## Os4IrCoSi2 (P-4m2), on the lattice of Mo4IrCoSi2
PBEsol+DMFT results
largest lasting moment of a d shell in the paramagnet: 0.851 μB
largest instantaneous moment of a d shell: 1.558 μB
mass enhancement of the quasiparticles: 1.536

## H3 Se2 (P1), pressure: 2 GPa
r²SCAN+D3(BJ) results
mean electron mass: 0.36 m_e